Computed values

HgAg2SiOTe2Se (space group #8) by PBEsol -> E_mix (ref. Ag2HgSiOTe3 and Ag2HgSiOSe3, both Cm) 2.531 meV per atom